crystal  space group  case  theory  remark  result
near-interfacial arsenic vacancy in the Al2O3/In0.5Ga0.5As(110) system  -  distance into In0.5Ga0.5As from interface 1 of 5.0 Å, interface 1 being the upper (110) face of In0.5Ga0.5As against Al2O3, neighbours 2 Ga + 2 In  HISS  one site in one model; includes a wider rearrangement of the stack; not converged with the cell's size; the same calculation in HSE06 missed its lab check  effective correlation energy U_eff at charge state -1 0.60 eV; effective correlation energy U_eff at charge state -2 -0.22 eV
SiH3N(CH3)2* → N(CH3)2* + SiH3* on Br-precovered, Si-terminated TaSi2(10-12) (7.9 Br/nm²)  -  slab area 1.53 × 10⁻¹⁴ cm² per cell  RPBE//rev-vdW-DF2  the layer has a lower arrangement that the search missed; the saddle has no imaginary mode on a rigid slab; the surface itself rearranges; the layer rearranges into a higher form than its reference, and a lower one may exist; may include a further rebuilding of the surface; a lower path, on which other bonds change too, may exist; it binds differently on the clean surface  transition-state energy relative to that on the clean surface, both referenced to the gas phase 5.32 eV
4H-SiC  P63mc  Be on Si's site next to interstitial O, 4H polytype, charge 0, on the Si site with 4 C at 1.89 to 1.90 Å, atom: Be with 1 O at 1.50 Å and 2 C at 1.71 Å, part of the defect  r2SCAN ΔSCF  such values missed their lab check, which had only other elements; functionals differ on Be's initial-state shifts  initial-state Be 1s binding-energy shift with respect to the Be_Si defect with charge -2 1.02 eV; final-state screening term in ΔEB(Be 1s) relative to Be_Si(q = -2) 0.62 eV
amorphous multicomponent oxide with In, Ga and Zn cations in a mole ratio of 1:4:1  -  O atom (bonded to 2 Ga and 1 Zn at 1.83 to 1.99 Å), defect-free quenched configuration #6  r2SCAN  such values missed their lab check; a learned potential made the glass  C_Q(¹⁷O) 5.68 MHz; EFG tensor asymmetry 0.66
3C-gallium monophosphide  -  H_i-N_P, charge 0, spin 1/2, about C3v symmetry, nucleus: Ga with 1 H at 2.12 Å and 3 P at 2.33 Å, with the most spin  DD-PBE0 on HSE06 geometries  the isotropic part lacks core polarization  isotropic hf interaction constant a of ⁶⁹Ga 1008 MHz; b(⁶⁹Ga) (axial hf term, A∥ = a + 2b) 104 MHz
the aqueous cleavage of the Ti-O bond of Ti(OSiH3)2(OH)-OSiH3 (a cluster model of a silicate of Ti) by water  -  3 further explicit waters, in pure water, hydrolysis  r2SCAN-D4/SMD//B3LYP-D4  this method missed its lab check; the metal has fewer neighbors than in many solids, so may react far more easily than its film; the metal may hold too few waters; ωB97M-V's barriers on metals are below measured ones; forms with a further bridge, which can be much lower, were left out  maximum Gibbs energy rise from the reactants or any minimum to a later transition state at 25 °C 45.5 kJ mol⁻¹; log10 of the reaction rate per bond in 1/s from the Eyring equation for pure water at 25 °C 4.8
fluorinated wurtzite ZnO(10-10), with 11.9 F per nm²  -  band of the antisymmetric Zn-O stretch of O bonded to four Zn (8 modes per cell), 1.3 nm² cell  PBEsol  such values missed their lab check in r2SCAN+rVV10  intensity-weighted band centre (harmonic) 504 cm^-1
the aqueous cleavage of the Si-N bond of SiF3-NHSiH3 (a cluster model of silicon nitride) by acid hydrolysis with H3O⁺  -  2 further explicit waters, etchant at 1 mol/L, associative path  ωB97M-V/SMD//B3LYP-D4  this method missed its lab check; ωB97M-V's Si-N barriers are far below those from measured etch rates  gas-phase electronic energy component of the Gibbs free energy of activation at 25 °C 7.4 kJ mol⁻¹; solvation contribution to the Gibbs free energy of activation (implicit solvent, 25 °C) -6.9 kJ mol⁻¹; ΔZPVE term in ΔG‡ (25 °C) 6.9 kJ mol⁻¹; thermal enthalpy contribution to the Gibbs free energy of activation at 25 °C 0.9 kJ mol⁻¹; entropic contribution (−TΔS‡) to the Gibbs free energy of activation at 25 °C 45.3 kJ mol⁻¹
a-InZnO (In:Zn = 1:3)  -  Zn atom (bonded to 4 O; 3.93 Å from the defect) at two interstitial H from a split H2 (charge 0; as one H on metal and a hydroxyl; the metals nearest to either H are Zn at 1.6 Å, Zn at 1.7 Å, Zn at 2.5 Å, Zn at 2.5 Å and In at 2.7 Å)  r2SCAN  not checked against measurements; a learned potential made the glass; includes a lasting rearrangement of the glass; with the core hole its sign may differ  ΔEB(Zn 1s, initial state) with respect to the pristine-film Zn average 0.30 eV; change in the atom's initial-state Zn 1s binding energy on introducing the defect 0.01 eV
an extra Rh atom in amorphous SiO2 with one OH group to six Si  -  charge 0, mean over cells' lowest sites  r2SCAN  the glass is a bond-switching model  Rh Bader charge 0.70 e; total magnetization 1 μB
β-Si3N4(0001) with 6.0 × 10¹⁴ Si-H and 6.0 × 10¹⁴ NH cm⁻²  -  etch step (*N)2(*NH)SiH + HF(g) + NH3(g) → (*N)2(*NH)SiF + H2(g) + NH3(g) (HF replacing H, with NH3 as the proton's relay), simulation box with 1.50 nm² in-plane area  r2SCAN+rVV10  this method missed its lab check on barriers; a higher saddle may lie on the way; the saddle covers only part of the step  Ea (from the adsorbed state) 1.40 eV; relative TS energy (separated reactants = 0) 0.20 eV; Ea,rev (from adsorbed products) 2.18 eV
gas-phase dissociative ionization e⁻ + W(O)Et4 → W(O)Et3⁺ + C2H5 + 2 e⁻  -  -  ωB97M-V//ωB97X-D3(BJ)  not checked against measurements  reaction threshold energy from thermochemistry at 0 K 8.05 eV